Relaxed structures from a DFT study of S on O's site near the interface of amorphous HfO2 on monolayer MoS2

They can include metastable forms and reference structures, such as a clean host or a free molecule. Learned potentials proposed many of the starting structures, and made any amorphous part.

A periodic cell (H8Hf46Mo16O95S33, charge +2, net moment 2 μB), relaxed in r2SCAN+rVV10:
198
Lattice="12.6898 0 0 0 10.9897 0 0 0 19.6023" pbc="T T T"
S 7.539 1.2 1.536
S 5.948 3.939 1.533
S 9.145 3.94 1.542
S 12.318 3.938 1.538
S 1.212 6.686 1.527
S 7.537 6.675 1.549
S 10.717 6.682 1.524
S 2.803 9.447 1.544
S 1.204 1.193 1.559
S 4.363 1.188 1.552
S 10.721 1.198 1.572
S 2.784 3.927 1.56
S 4.358 6.695 1.554
S 5.955 9.433 1.57
S 9.108 9.459 1.567
S 12.316 9.452 1.588
Mo 2.784 0.277 3.119
Mo 5.955 0.278 3.109
Mo 9.117 0.291 3.116
Mo 12.311 0.282 3.119
Mo 1.205 3.023 3.12
Mo 4.377 3.02 3.108
Mo 7.543 3.033 3.087
Mo 10.727 3.043 3.109
Mo 2.787 5.769 3.1
Mo 5.957 5.768 3.095
Mo 9.131 5.774 3.089
Mo 12.313 5.78 3.083
Mo 1.218 8.515 3.089
Mo 4.373 8.521 3.114
Mo 7.532 8.51 3.109
Mo 10.716 8.514 3.079
S 10.714 6.688 4.634
S 9.13 9.415 4.635
S 12.314 9.416 4.637
S 1.193 1.187 4.677
S 4.375 1.19 4.672
S 7.529 1.212 4.664
S 10.705 1.212 4.67
S 2.804 3.947 4.667
S 5.967 3.943 4.651
S 9.127 3.955 4.653
S 12.312 3.974 4.652
S 1.209 6.688 4.652
S 4.379 6.68 4.653
S 7.546 6.68 4.652
S 2.785 9.425 4.67
S 5.959 9.434 4.679
H 9.073 10.145 6.714
H 11.272 7.513 6.945
H 9.054 3.418 7.13
O 2.54 2.092 7.157
O 12.08 2.631 7.295
O 12.154 7.591 7.331
O 11.942 10.739 7.253
H 6.345 5.458 7.441
O 9.206 10.827 7.384
O 1.641 4.834 7.539
Hf 10.753 1.25 7.569
O 6.753 6.334 7.572
O 3.691 6.694 7.596
O 5.391 3.944 7.794
O 4.365 9.879 7.787
O 8.991 2.851 7.921
O 1.953 9.865 7.939
O 5.246 1.154 8.238
Hf 1.08 2.917 8.243
Hf 3.646 4.801 8.219
Hf 3.16 0.599 8.277
O 11.065 5.055 8.304
Hf 0.013 9.361 8.363
Hf 0.153 5.9 8.484
O 7.638 9.034 8.486
Hf 6.649 2.639 8.638
Hf 3.299 8.307 8.574
Hf 6.045 10.268 8.816
O 1.337 7.584 9.003
O 1.073 1.194 9.237
Hf 7.264 7.116 9.243
O 7.577 0.722 9.286
O 9.166 6.482 9.425
O 10.767 8.895 9.415
Hf 9.168 10.111 9.436
O 10.526 0.774 9.489
O 3.033 3.259 9.52
O 5.354 8.163 9.53
O 7.558 4.414 9.564
Hf 9.674 4.455 9.567
O 0.645 4.321 9.809
O 3.733 5.622 10.114
O 3.2 0.293 10.292
O 0.48 9.783 10.325
O 12.251 6.602 10.399
O 6.027 2.578 10.52
O 11.178 3.215 10.539
O 3.099 8.381 10.695
O 5.829 10.639 10.748
Hf 10.275 7.403 10.929
O 8.51 8.595 10.882
Hf 1.2 0.603 11.117
O 8.618 2.685 11.11
O 6.536 6.265 11.057
Hf 0.941 8.006 11.109
Hf 4.668 7.059 11.228
Hf 7.163 1.094 11.423
Hf 10.359 1.623 11.371
Hf 2.997 4.071 11.361
O 10.333 5.38 11.352
O 8.973 10.973 11.377
Hf 6.904 4.212 11.527
Hf 12.271 4.718 11.502
Hf 4.089 10.269 11.809
O 1.55 5.501 11.917
O 1.749 2.431 12.003
O 11.725 8.328 12.12
O 4.928 4.263 12.234
O 12.109 0.815 12.273
O 5.246 8.663 12.431
O 2.123 10.346 12.421
Hf 8.36 9.352 12.807
O 8.277 4.715 13.019
O 9.416 7.45 12.993
O 1.628 7.968 12.96
O 4.582 0.673 13.056
O 6.891 2.473 13.08
O 3.853 6.572 13.08
O 7.178 10.917 13.185
O 12.283 3.713 13.319
O 9.86 1.68 13.417
O 2.813 4.108 13.631
O 12.306 6.29 13.688
O 9.997 9.862 13.778
Hf 1.896 6.168 13.919
Hf 1.329 2.73 14.02
O 6.11 5.982 14.149
Hf 11.224 8.012 14.052
Hf 11.295 0.398 14.176
Hf 8.524 3.059 14.269
Hf 8.142 6.339 14.343
Hf 5.139 7.799 14.277
O 7.222 8.319 14.257
Hf 1.738 9.556 14.272
Hf 5.946 0.967 14.435
Hf 4.694 4.545 14.352
O 1.766 0.711 14.549
O 12.401 9.668 14.472
O 3.696 9.227 14.738
Hf 11.595 4.875 15.021
O 4.861 2.611 15.096
O 10.117 6.351 15.188
O 12.501 1.936 15.292
O 0.955 4.718 15.276
O 1.486 7.638 15.308
O 10.24 3.367 15.402
O 3.517 5.928 15.415
O 7.877 4.561 15.518
O 7.622 1.801 15.634
O 5.834 10.458 15.755
O 2.301 2.768 16.056
O 10.87 0.399 16.189
O 7.867 6.968 16.343
O 5.321 7.919 16.326
O 9.214 9.138 16.284
O 11.793 7.606 16.499
O 1.759 9.87 16.466
Hf 1.471 0.912 16.555
O 5.314 4.597 16.58
Hf 7.094 9 16.738
Hf 3.99 9.673 16.762
Hf 11.202 2.392 16.931
Hf 4.277 2.698 17.051
O 11.863 4.39 17.057
O 3.411 0.713 17.151
Hf 1.233 4.139 17.226
Hf 9.857 7.392 17.188
Hf 1.018 7.944 17.15
Hf 7.214 5.203 17.32
Hf 3.856 6.132 17.39
Hf 7.618 1.775 17.638
O 1.6 6.084 17.694
O 3.129 8.059 17.701
Hf 9.887 10.48 17.673
O 0.407 2.22 17.815
O 7.904 10.72 17.823
O 5.696 1.787 18.015
O 3.214 4.185 18.011
O 9.748 1.607 18.096
O 9.233 5.685 18.124
O 5.502 9.613 18.19
O 7.725 3.614 18.288
O 7.903 8.074 18.432
O 5.676 6.209 18.473
H 9.613 4.974 18.647
O 10.474 8.782 18.583
S 12.547 9.961 18.618
H 5.724 10.47 18.583
H 5.963 7.03 18.899
H 7.999 8.604 19.232

A periodic cell (H8Hf46Mo16O95S33, charge +2), relaxed in r2SCAN+rVV10:
198
Lattice="12.6898 0 0 0 10.9897 0 0 0 19.6023" pbc="T T T"
S 7.53 1.326 1.544
S 5.937 4.064 1.53
S 1.192 6.812 1.548
S 4.337 6.826 1.548
S 7.533 6.826 1.522
S 2.77 9.575 1.548
S 1.181 1.322 1.578
S 4.342 1.32 1.555
S 10.713 1.329 1.599
S 2.757 4.054 1.575
S 9.139 4.058 1.562
S 12.306 4.058 1.572
S 10.723 6.795 1.562
S 5.933 9.579 1.565
S 9.103 9.618 1.584
S 12.296 9.554 1.567
Mo 2.768 0.405 3.126
Mo 5.938 0.415 3.112
Mo 9.102 0.426 3.137
Mo 12.296 0.39 3.133
Mo 1.188 3.146 3.149
Mo 4.362 3.151 3.109
Mo 7.527 3.16 3.093
Mo 10.717 3.169 3.143
Mo 2.778 5.897 3.111
Mo 5.947 5.907 3.076
Mo 9.107 5.904 3.094
Mo 12.309 5.898 3.118
Mo 1.197 8.636 3.108
Mo 7.516 8.647 3.094
Mo 10.708 8.644 3.103
Mo 4.355 8.653 3.108
S 5.951 4.088 4.643
S 4.378 6.816 4.647
S 7.522 6.821 4.641
S 10.689 6.809 4.648
S 9.104 9.538 4.632
S 1.178 1.299 4.688
S 4.36 1.324 4.675
S 7.505 1.346 4.678
S 10.693 1.323 4.692
S 2.801 4.074 4.684
S 9.101 4.087 4.668
S 12.3 4.092 4.693
S 1.209 6.811 4.675
S 12.301 9.529 4.654
S 2.776 9.554 4.673
S 5.943 9.565 4.67
H 8.999 10.115 6.676
H 11.274 7.432 6.919
H 9.017 3.36 7.119
O 2.507 2.026 7.185
O 12.061 2.568 7.311
O 12.139 7.505 7.345
O 11.915 10.672 7.271
H 6.301 5.372 7.398
O 9.169 10.773 7.363
Hf 10.726 1.19 7.54
O 6.706 6.247 7.535
O 1.594 4.746 7.563
O 3.65 6.601 7.58
O 5.347 3.853 7.768
O 4.319 9.788 7.779
O 8.957 2.787 7.906
O 1.914 9.769 7.942
O 5.196 1.07 8.231
Hf 3.603 4.708 8.202
Hf 3.116 0.508 8.28
Hf 1.048 2.834 8.282
O 11.037 4.955 8.323
O 7.588 8.957 8.436
Hf 12.667 9.281 8.371
Hf 0.114 5.811 8.502
Hf 6.606 2.562 8.618
Hf 3.262 8.21 8.569
Hf 5.999 10.189 8.795
O 1.313 7.487 9.018
Hf 7.218 7.035 9.203
O 7.528 0.648 9.255
O 1.044 1.097 9.254
O 9.119 6.385 9.382
O 10.719 8.817 9.388
Hf 9.122 10.041 9.385
O 10.476 0.702 9.457
O 3.002 3.175 9.531
O 7.503 4.338 9.544
O 5.313 8.067 9.512
Hf 9.626 4.353 9.565
O 0.633 4.241 9.865
O 3.684 5.546 10.098
O 3.174 0.192 10.293
O 0.454 9.683 10.338
O 12.201 6.519 10.402
O 5.982 2.501 10.504
O 11.153 3.141 10.552
O 3.072 8.295 10.704
O 5.805 10.54 10.736
O 8.449 8.511 10.813
Hf 10.211 7.313 10.866
O 6.509 6.184 11.036
Hf 1.17 0.511 11.139
O 8.585 2.615 11.054
Hf 0.921 7.9 11.108
Hf 4.64 6.962 11.208
Hf 10.325 1.537 11.334
O 10.276 5.301 11.341
O 8.918 10.887 11.332
Hf 7.124 1.022 11.391
Hf 2.916 4.008 11.353
Hf 6.859 4.131 11.511
Hf 12.214 4.644 11.545
Hf 4.059 10.176 11.806
O 1.49 5.464 11.922
O 1.718 2.342 12.032
O 11.656 8.253 12.074
O 12.063 0.727 12.238
O 4.875 4.197 12.221
O 5.254 8.568 12.423
O 2.103 10.267 12.443
Hf 8.282 9.272 12.727
O 9.315 7.368 12.934
O 4.564 0.616 13.012
O 8.229 4.652 13.017
O 3.779 6.5 13.047
O 1.552 7.909 12.981
O 6.883 2.408 13.057
O 7.144 10.847 13.158
O 9.819 1.634 13.361
O 12.268 3.631 13.373
O 2.751 4.046 13.629
O 12.248 6.214 13.684
O 9.934 9.783 13.656
Hf 1.823 6.1 13.929
Hf 11.134 7.95 13.941
Hf 1.299 2.635 14.059
O 6.061 5.907 14.124
Hf 11.212 0.316 14.151
Hf 8.537 2.995 14.28
Hf 4.632 4.468 14.332
Hf 8.074 6.253 14.326
Hf 5.036 7.696 14.25
O 7.208 8.275 14.321
Hf 1.674 9.492 14.308
Hf 5.921 0.936 14.384
O 12.304 9.563 14.524
O 1.751 0.62 14.564
O 3.651 9.151 14.73
O 4.826 2.548 15.073
Hf 11.579 4.83 15.106
O 10.032 6.251 15.106
O 0.933 4.658 15.311
O 1.408 7.566 15.326
O 12.472 1.738 15.36
O 10.238 3.284 15.423
O 3.501 5.897 15.393
O 7.878 4.537 15.521
O 7.592 1.747 15.598
O 5.835 10.386 15.682
O 10.448 0.409 15.988
O 2.294 2.706 16.057
O 5.317 7.851 16.248
O 9.417 8.872 16.228
O 7.822 6.93 16.509
Hf 7.136 8.963 16.466
O 1.795 9.772 16.483
Hf 1.491 0.827 16.604
O 5.284 4.52 16.564
O 11.867 6.957 16.646
Hf 4.013 9.564 16.752
Hf 11.222 2.23 16.97
O 3.46 0.61 17.15
Hf 4.279 2.593 17.052
O 11.826 4.233 17.096
Hf 9.933 7.096 17.085
Hf 0.983 7.87 17.171
Hf 1.231 4.076 17.261
Hf 7.154 5.075 17.326
Hf 3.822 6.038 17.392
Hf 7.657 1.604 17.597
Hf 10.025 10.325 17.61
O 7.994 10.497 17.638
O 3.124 7.984 17.7
O 1.654 6.007 17.759
O 12.133 9.29 17.791
O 0.473 2.256 17.894
O 5.734 1.681 17.97
O 3.235 4.082 18.018
O 9.729 1.431 18.128
O 5.704 9.299 18.092
O 7.754 3.465 18.201
O 9.099 5.64 18.248
S 12.521 10.844 18.309
O 5.656 6.17 18.46
O 9.79 8.43 18.662
H 5.963 10.016 18.686
H 9.45 4.909 18.771
H 5.826 7.025 18.882
H 10.171 8.176 19.513

A periodic cell (H8Hf46Mo16O95S33, charge +1, net moment 1 μB), relaxed in r2SCAN+rVV10:
198
Lattice="12.6898 0 0 0 10.9897 0 0 0 19.6023" pbc="T T T"
S 7.566 1.4 1.534
S 5.967 4.138 1.536
S 7.569 6.896 1.522
S 1.208 1.401 1.611
S 4.362 1.4 1.563
S 10.765 1.399 1.624
S 2.784 4.134 1.595
S 9.185 4.133 1.571
S 12.343 4.134 1.596
S 1.221 6.892 1.574
S 4.363 6.906 1.556
S 10.764 6.874 1.574
S 12.329 9.645 1.64
S 2.791 9.655 1.565
S 5.961 9.661 1.561
S 9.161 9.663 1.558
Mo 2.8 0.485 3.143
Mo 5.968 0.494 3.103
Mo 9.131 0.487 3.125
Mo 4.394 3.231 3.116
Mo 7.561 3.236 3.088
Mo 2.811 5.975 3.126
Mo 5.978 5.982 3.076
Mo 9.143 5.976 3.099
Mo 12.34 5.972 3.14
Mo 1.233 8.712 3.138
Mo 4.388 8.735 3.108
Mo 7.547 8.723 3.078
Mo 10.741 8.708 3.12
Mo 12.332 0.467 3.177
Mo 1.224 3.223 3.175
Mo 10.747 3.245 3.16
S 5.99 4.165 4.638
S 4.418 6.899 4.646
S 7.552 6.903 4.628
S 9.125 9.609 4.62
S 1.221 1.38 4.712
S 4.404 1.402 4.676
S 7.539 1.418 4.662
S 10.703 1.392 4.709
S 2.846 4.154 4.698
S 9.125 4.16 4.671
S 12.33 4.167 4.71
S 1.247 6.883 4.693
S 10.715 6.878 4.662
S 2.821 9.633 4.686
S 5.984 9.646 4.657
S 12.333 9.595 4.682
H 9.022 10.142 6.665
H 11.383 7.448 6.808
H 9.015 3.377 7.112
O 2.568 2.071 7.224
O 12.187 7.527 7.346
O 11.947 10.721 7.306
O 12.074 2.602 7.358
H 6.333 5.395 7.374
O 9.2 10.771 7.381
Hf 10.733 1.224 7.522
O 1.625 4.763 7.582
O 6.748 6.255 7.555
O 3.698 6.595 7.618
O 5.384 3.859 7.795
O 4.357 9.805 7.799
O 8.97 2.814 7.909
O 1.951 9.79 7.952
Hf 3.632 4.7 8.212
Hf 3.154 0.53 8.291
O 5.237 1.083 8.255
Hf 1.075 2.851 8.296
O 11.061 4.989 8.329
Hf 0.011 9.304 8.353
Hf 0.146 5.832 8.498
O 7.626 8.966 8.463
Hf 6.646 2.576 8.627
Hf 3.299 8.224 8.566
Hf 6.038 10.201 8.805
O 1.351 7.5 9.024
Hf 7.253 7.046 9.213
O 7.566 0.657 9.282
O 1.089 1.115 9.268
O 9.153 6.403 9.403
O 10.761 8.833 9.403
Hf 9.166 10.056 9.394
O 10.481 0.742 9.46
O 5.351 8.073 9.52
O 3.03 3.181 9.565
O 7.547 4.347 9.566
Hf 9.668 4.374 9.567
O 0.637 4.253 9.854
O 3.735 5.533 10.123
O 3.21 0.207 10.309
O 0.483 9.709 10.327
O 12.248 6.537 10.418
O 6.024 2.513 10.523
O 11.177 3.155 10.571
O 3.11 8.309 10.7
O 5.834 10.551 10.747
O 8.495 8.524 10.839
Hf 10.253 7.328 10.878
Hf 1.206 0.521 11.145
O 8.611 2.621 11.095
O 6.544 6.193 11.053
Hf 0.956 7.937 11.095
Hf 4.673 6.971 11.204
Hf 10.355 1.548 11.349
O 10.319 5.317 11.348
Hf 7.157 1.026 11.403
Hf 2.988 3.994 11.388
O 8.961 10.894 11.359
Hf 6.906 4.143 11.526
Hf 12.261 4.658 11.544
Hf 4.092 10.185 11.818
O 1.549 5.419 11.937
O 1.762 2.332 12.055
O 11.699 8.289 12.081
O 12.089 0.73 12.257
O 4.932 4.193 12.255
O 5.292 8.577 12.417
O 2.131 10.258 12.443
Hf 8.335 9.281 12.752
O 4.598 0.625 13.028
O 8.269 4.663 13.041
O 9.373 7.375 12.953
O 1.596 7.891 12.959
O 6.909 2.415 13.088
O 3.832 6.498 13.062
O 7.18 10.852 13.175
O 9.844 1.634 13.393
O 12.308 3.633 13.372
O 12.289 6.211 13.649
O 2.808 4.019 13.665
O 9.968 9.772 13.731
Hf 1.89 6.091 13.933
Hf 11.209 7.958 13.949
Hf 1.33 2.62 14.076
Hf 11.251 0.328 14.169
O 6.111 5.912 14.153
Hf 5.1 7.708 14.242
Hf 8.547 3.003 14.294
O 7.248 8.286 14.318
Hf 1.722 9.46 14.309
Hf 5.956 0.947 14.399
Hf 4.686 4.464 14.365
Hf 8.123 6.275 14.353
O 12.351 9.577 14.544
O 1.748 0.596 14.584
O 3.716 9.171 14.71
O 4.841 2.536 15.099
Hf 11.626 4.852 15.063
O 10.089 6.303 15.145
O 12.467 1.751 15.343
O 0.969 4.651 15.321
O 1.494 7.554 15.295
O 10.266 3.342 15.384
O 3.546 5.859 15.422
O 7.923 4.555 15.545
O 7.616 1.774 15.658
O 5.867 10.422 15.716
O 10.488 0.436 16.031
O 2.274 2.656 16.086
O 5.378 7.882 16.229
O 9.319 8.955 16.338
O 7.864 6.957 16.508
Hf 7.132 8.997 16.513
O 1.857 9.729 16.47
Hf 1.468 0.764 16.627
O 5.33 4.505 16.598
O 11.909 7.162 16.589
Hf 4.036 9.544 16.755
Hf 11.185 2.316 16.932
Hf 4.274 2.55 17.068
O 11.842 4.308 17.076
Hf 9.986 7.187 17.107
O 3.453 0.59 17.17
Hf 1.116 7.793 17.212
Hf 1.228 4.025 17.273
Hf 7.205 5.115 17.349
Hf 3.865 5.955 17.425
Hf 7.645 1.661 17.675
O 3.221 7.911 17.672
Hf 9.959 10.428 17.659
O 0.369 2.201 17.839
O 1.698 5.934 17.784
O 7.955 10.554 17.767
O 5.734 1.711 18.026
O 3.238 4.015 18.03
O 9.767 1.494 18.147
O 5.7 9.301 18.11
O 7.817 3.52 18.23
O 9.116 5.779 18.301
S 12.621 10.666 18.433
O 5.688 6.154 18.466
O 0.241 9.041 18.535
O 10.433 8.586 18.583
H 5.934 9.971 18.767
H 11.365 8.559 18.918
H 9.457 5.159 18.963
H 5.819 6.913 19.052

A periodic cell (H8Hf46Mo16O95S33), relaxed in r2SCAN+rVV10:
198
Lattice="12.6898 0 0 0 10.9897 0 0 0 19.6023" pbc="T T T"
S 4.271 1.22 1.548
S 7.462 1.225 1.543
S 5.864 3.971 1.526
S 1.118 6.714 1.536
S 4.263 6.728 1.548
S 7.465 6.733 1.535
S 2.697 9.474 1.544
S 1.104 1.219 1.56
S 10.636 1.225 1.588
S 2.682 3.96 1.56
S 9.062 3.973 1.556
S 12.225 3.968 1.552
S 10.631 6.712 1.555
S 5.862 9.474 1.572
S 9.02 9.504 1.592
S 12.214 9.461 1.563
Mo 2.691 0.308 3.118
Mo 5.864 0.316 3.11
Mo 9.031 0.325 3.139
Mo 12.222 0.296 3.127
Mo 1.111 3.049 3.128
Mo 4.285 3.054 3.101
Mo 7.454 3.064 3.09
Mo 10.641 3.073 3.127
Mo 2.698 5.8 3.105
Mo 5.871 5.807 3.08
Mo 9.038 5.811 3.102
Mo 12.226 5.808 3.101
Mo 1.116 8.54 3.1
Mo 10.631 8.547 3.108
Mo 4.278 8.554 3.111
Mo 7.442 8.55 3.113
S 5.873 3.984 4.64
S 4.295 6.713 4.649
S 7.447 6.718 4.648
S 1.107 1.211 4.681
S 4.282 1.228 4.668
S 7.433 1.249 4.674
S 10.627 1.238 4.684
S 2.716 3.975 4.669
S 9.032 3.987 4.663
S 12.227 4 4.67
S 1.126 6.715 4.664
S 10.623 6.714 4.656
S 9.033 9.446 4.652
S 12.228 9.441 4.653
S 2.694 9.457 4.669
S 5.861 9.471 4.678
H 9.003 10.137 6.708
H 11.245 7.483 6.967
H 9.009 3.418 7.122
O 2.513 2.104 7.188
O 12.057 2.618 7.325
O 12.13 7.577 7.342
O 11.917 10.737 7.25
H 6.322 5.449 7.446
O 9.172 10.81 7.378
Hf 10.716 1.243 7.546
O 1.617 4.825 7.576
O 6.742 6.321 7.562
O 3.654 6.674 7.648
O 5.367 3.929 7.802
O 4.332 9.874 7.796
O 8.958 2.841 7.905
O 1.921 9.864 7.941
Hf 3.13 0.6 8.302
O 5.213 1.151 8.254
Hf 1.047 2.917 8.294
Hf 3.62 4.768 8.257
O 11.042 5.059 8.28
Hf 12.668 9.353 8.366
Hf 0.13 5.889 8.529
O 7.61 9.023 8.485
Hf 3.259 8.308 8.594
Hf 6.635 2.635 8.658
Hf 6.014 10.259 8.825
O 1.299 7.594 9.023
Hf 7.266 7.091 9.243
O 7.537 0.718 9.274
O 1.087 1.181 9.263
O 9.171 6.498 9.41
O 10.747 8.892 9.415
Hf 9.143 10.095 9.428
O 10.485 0.766 9.456
O 5.339 8.145 9.518
O 2.992 3.234 9.556
O 7.546 4.431 9.554
Hf 9.668 4.469 9.563
O 0.573 4.315 9.831
O 3.774 5.552 10.148
O 3.211 0.236 10.312
O 0.449 9.797 10.315
O 12.235 6.599 10.438
O 5.999 2.588 10.532
O 11.139 3.233 10.556
O 3.087 8.349 10.706
O 5.818 10.606 10.758
O 8.495 8.572 10.875
Hf 10.268 7.395 10.976
Hf 1.208 0.582 11.146
O 8.573 2.681 11.068
O 6.548 6.26 11.058
Hf 0.871 8.038 11.14
Hf 4.67 7.043 11.196
Hf 10.33 1.626 11.333
O 10.287 5.376 11.349
O 8.92 10.964 11.349
Hf 7.125 1.09 11.432
Hf 3.047 4.005 11.433
Hf 6.932 4.213 11.55
Hf 12.253 4.721 11.6
O 1.583 5.371 11.942
Hf 4.084 10.239 11.859
O 1.833 2.346 12.061
O 11.673 8.357 12.135
O 12.088 0.811 12.19
O 4.982 4.253 12.284
O 5.311 8.627 12.422
O 2.103 10.272 12.423
Hf 8.328 9.333 12.783
O 4.622 0.72 12.994
O 3.814 6.578 13.025
O 9.337 7.431 13.039
O 1.546 7.895 12.971
O 6.909 2.468 13.091
O 8.269 4.719 13.07
O 7.17 10.899 13.19
O 9.853 1.719 13.337
O 12.332 3.582 13.338
O 12.189 6.152 13.453
O 9.985 9.866 13.648
O 2.892 4.021 13.671
Hf 1.92 6.116 13.935
Hf 11.282 0.377 14.103
Hf 1.385 2.648 14.087
Hf 11.148 7.986 14.148
O 6.11 5.976 14.163
Hf 5.049 7.735 14.235
Hf 8.568 3.056 14.296
Hf 1.718 9.475 14.31
Hf 5.954 0.958 14.433
Hf 4.759 4.459 14.411
Hf 8.132 6.337 14.445
O 7.22 8.364 14.395
O 12.376 9.652 14.511
O 1.791 0.639 14.589
O 3.738 9.27 14.643
Hf 11.639 4.879 14.99
O 4.858 2.537 15.157
O 0.999 4.654 15.245
O 10.037 6.17 15.187
O 1.694 7.58 15.315
O 12.509 1.771 15.362
O 10.275 3.359 15.392
O 3.593 5.864 15.377
O 7.607 1.795 15.612
O 7.854 4.565 15.557
O 5.784 10.427 15.716
O 10.383 0.594 15.861
O 12.084 7.096 15.898
O 2.316 2.687 16.091
O 10.025 8.76 16.053
O 5.239 7.861 16.269
O 1.869 9.769 16.428
Hf 7.025 8.928 16.518
Hf 1.434 0.799 16.64
O 5.345 4.538 16.623
O 7.847 7.039 16.563
Hf 3.955 9.593 16.746
Hf 11.217 2.32 16.926
O 11.861 4.369 17.04
Hf 4.292 2.58 17.119
Hf 1.26 4.083 17.222
Hf 10.467 7.069 17.235
Hf 0.951 7.838 17.204
O 3.411 0.628 17.254
Hf 7.25 5.15 17.37
Hf 3.861 6.08 17.374
Hf 10.068 10.319 17.375
O 8.025 10.461 17.45
Hf 7.705 1.626 17.598
O 1.746 6.002 17.643
O 3.137 8.016 17.767
O 0.426 2.298 17.853
O 5.778 1.653 18.008
O 3.259 4.087 18.04
O 9.77 1.444 18.089
O 5.648 9.373 18.123
S 12.45 10.396 18.084
O 7.786 3.483 18.212
O 9.242 5.641 18.171
O 12.067 7.275 18.358
O 5.693 6.203 18.486
O 9.797 8.574 18.587
H 5.895 10.164 18.62
H 9.584 4.901 18.686
H 5.843 7.031 18.961
H 10.434 8.457 19.306
